Simulation summary

Formula	Space group	System	Functional	Remark	Result
Cu (copper)	Fm-3m, cubic	cleavage through a sheet of Cd on Cu sites in the (100) plane, Cd coverage 3.92 atoms nm⁻² or 1 per 4 primitive 1×1 cells, no net cell charge, cleavage through a 1.79 Å interlayer gap	r²SCAN	-	rigid separation energy (at a rigid opening of 0.25 Å) 0.222 J/m²; rigid separation energy (at a rigid opening of 0.45 Å) 0.586 J/m²; rigid separation energy (at a rigid opening of 0.56 Å) 0.808 J/m²; rigid separation energy (at a rigid opening of 0.65 Å) 0.990 J/m²; rigid separation energy (at a rigid opening of 0.9 Å) 1.466 J/m²; rigid separation energy (at a rigid opening of 1.4 Å) 2.178 J/m²
Rh (metallic rhodium)	Fm-3m, cubic	cleavage through a sheet of Mn on Rh sites in the (111) plane, Mn coverage 4.0 atoms nm⁻² or 1 per 4 primitive 1×1 cells, no net cell charge, cleavage through a 2.19 Å interlayer gap	r²SCAN	r2SCAN probably overstates the clean faces' magnetism	rigid separation energy (at a rigid opening of 0.25 Å) 0.413 J/m²; rigid separation energy (at a rigid opening of 0.45 Å) 1.033 J/m²; rigid separation energy (at a rigid opening of 0.65 Å) 1.682 J/m²; rigid separation energy (at a rigid opening of 0.9 Å) 2.404 J/m²; rigid separation energy (at a rigid opening of 1.4 Å) 3.422 J/m²; rigid separation energy (at a rigid opening of 2.2 Å) 4.160 J/m²